First-principles data

We ran rev-vdW-DF2 on N2H4 on CO-precovered Ir(111) (7.8 CO/nm²) (1.03 nm² cell) (remark: the layer rearranges into a higher form than its reference, and a lower one may exist) and found that its shortest N-Ir distance (adsorbate N, surface Ir) is 2.17 angstrom, its longest nitrogen-hydrogen bond length in the adsorbate is 1.04 angstrom and its N–N bond length in the adsorbate is 1.47 angstrom.